[HSE06] GeW2O8 in #19: computed Eg^dir = 3.94 eV, density = 5.89 g/cm^3, energy relative to competing phases = 48 meV/atom